Simulation summary

Q: What does transition-state theory on r²SCAN+rVV10 give for the reaction AsH3(g) → AsH2* + H* (dissociative adsorption) at two neighbouring rebonded atoms at a step's foot (bare Si and bare Si) on clean Si(001)-2×1 with rebonded SB steps (4.73 nm² cell) (remark: this method missed its lab check on barriers; the steps were kept buckled, though a level form with spins is lower in some methods)?
A: The log10 of the rate of crossing the barrier in s⁻¹ (from the gas at 1 Torr, per free site, 600 °C) is 4.4, the log10 of the rate of crossing the barrier in s⁻¹ (from the gas at 1 Torr, per free site, 800 °C) is 4.1, the log10 of the rate of crossing the barrier in s⁻¹ (from the gas at 1 Torr, per free site, 1000 °C) is 4.0, the log10 of the rate constant of crossing the barrier in s⁻¹ (from the adsorbed state, 400 °C) is 11.6, the log10 of the rate constant of crossing the barrier in s⁻¹ (from the adsorbed state, 600 °C) is 11.8 and the log10 of the rate constant of crossing the barrier in s⁻¹ (from the adsorbed state, 800 °C) is 11.9.

Task: estimate the transition-state theory on ωB97M-V//r²SCAN+rVV10 result for the ligand transfer F* + Zn(CH3)2 → CH3* + ZnF(CH3), which hands CH3 to a top Si atom (originally bonded to 3 O and 1 F) on α-cristobalite SiO2(101) with an F coverage of 4.9 nm⁻² (A = 1.63 nm² per surface cell) (remark: r2SCAN+rVV10 missed its lab check on barriers).
Answer: log10 of the rate of crossing the barrier in s⁻¹ (from the gas at 1 Torr, per free site, 150 °C) -10.7, log10 of the rate of crossing the barrier in s⁻¹ (from the gas at 1 Torr, per free site, 250 °C) -8.5, log10 of the rate of crossing the barrier in s⁻¹ (from the gas at 1 Torr, per free site, 350 °C) -6.9, log10 of the rate constant of crossing the barrier in s⁻¹ (from the adsorbed state, 150 °C) -3.5, log10 of the rate constant of crossing the barrier in s⁻¹ (from the adsorbed state, 250 °C) -0.7 and log10 of the rate constant of crossing the barrier in s⁻¹ (from the adsorbed state, 350 °C) 1.3

Task: estimate the transition-state theory on r²SCAN+rVV10 result for the reaction Ge2H6(g) → GeH3* + GeH3* (dissociative adsorption; the two halves go to facing atoms of two dimer rows) at whichever two nearby dimer atoms give the lowest path (bare Si and bare Si) on clean Ge(001)-2×1, with its top layer of Si (2.56 nm² cell) (remark: this method missed its lab check on barriers; a state with two lone dangling bonds may have a lower, spin-polarized form).
Answer: log10 of the rate of crossing the barrier in s⁻¹ (from the gas at 1 Torr, per free site, 300 °C) 1.9, log10 of the rate of crossing the barrier in s⁻¹ (from the gas at 1 Torr, per free site, 400 °C) 1.9, log10 of the rate of crossing the barrier in s⁻¹ (from the gas at 1 Torr, per free site, 500 °C) 1.9, log10 of the rate constant of crossing the barrier in s⁻¹ (from the adsorbed state, 300 °C) 7.4, log10 of the rate constant of crossing the barrier in s⁻¹ (from the adsorbed state, 400 °C) 8.2 and log10 of the rate constant of crossing the barrier in s⁻¹ (from the adsorbed state, 500 °C) 8.7

Task: estimate the transition-state theory on HSE06-D3(BJ)//r²SCAN+rVV10 with a CCSD(T) cluster correction result for the etch step (*N)2(*NH)SiCl + HF(g) → (*N)2(*NH)SiF + HCl(g) (HF replacing Cl) on (0001) surface of β-Si3N4 terminated by Cl (6.0 nm⁻²) and NH (6.0 nm⁻²) (1.50 nm² slab model) (remark: r2SCAN+rVV10 missed its lab check on barriers).
Answer: log10 of the rate of crossing the barrier in s⁻¹ (from the gas at 1 Torr, per free site, 25 °C) -28.3, log10 of the rate of crossing the barrier in s⁻¹ (from the gas at 1 Torr, per free site, 250 °C) -15.1, log10 of the rate of crossing the barrier in s⁻¹ (from the gas at 1 Torr, per free site, 600 °C) -7.9 and log10 of the rate constant of crossing the barrier in s⁻¹ (from the adsorbed state, 25 °C) -21.4

Q: What does transition-state theory on r²SCAN+rVV10 give for the etch step (*Ge)3GeH + H2O(g) → (*Ge)2GeH(OH) + *GeH (H2O breaking the Ge-Ge back bond) on slab of Ge(111) whose top-layer atoms are each capped with one H (1.25 nm² slab model) (remark: this method missed its lab check on barriers)?
A: The log10 of the rate of crossing the barrier in s⁻¹ (from the gas at 1 Torr, per free site, 25 °C) is -27.3, the log10 of the rate of crossing the barrier in s⁻¹ (from the gas at 1 Torr, per free site, 250 °C) is -14.5, the log10 of the rate of crossing the barrier in s⁻¹ (from the gas at 1 Torr, per free site, 600 °C) is -7.5 and the log10 of the rate constant of crossing the barrier in s⁻¹ (from the adsorbed state, 25 °C) is -21.2.

Q: What does transition-state theory on RPBE//r²SCAN+rVV10 give for the reaction PH3(g) → PH2* + H* (dissociative adsorption) at the two atoms of one dimer (bare Si and bare Si) on clean 2×1-reconstructed Si(001) surface with one As atom at the nearest like surface site to which the reaction site is not bonded (lateral cell area of 2.36 nm²) (remark: r2SCAN+rVV10 missed its lab check on barriers)?
A: The log10 of the rate of crossing the barrier in s⁻¹ (from the gas at 1 Torr, per free site, 600 °C) is 2.2, the log10 of the rate of crossing the barrier in s⁻¹ (from the gas at 1 Torr, per free site, 800 °C) is 2.3 and the log10 of the rate of crossing the barrier in s⁻¹ (from the gas at 1 Torr, per free site, 1000 °C) is 2.4.

Q: What does transition-state theory on rev-vdW-DF2//r²SCAN+rVV10 give for the etch step HF(g) → F (on 1 In) + H (on 1 As) (HF splitting its H-F bond, starting over In and As) on In0.5Ga0.5As(110) (clean surface) (1.46 nm² slab model) (remark: not checked against measurements; the alloy is an ordered stand-in)?
A: The log10 of the rate of crossing the barrier in s⁻¹ (from the gas at 1 Torr, per free site, 600 °C) is 4.7, the log10 of the rate constant of crossing the barrier in s⁻¹ (from the adsorbed state, 25 °C) is 9.0, the log10 of the rate constant of crossing the barrier in s⁻¹ (from the adsorbed state, 250 °C) is 10.4 and the log10 of the rate constant of crossing the barrier in s⁻¹ (from the adsorbed state, 600 °C) is 11.2.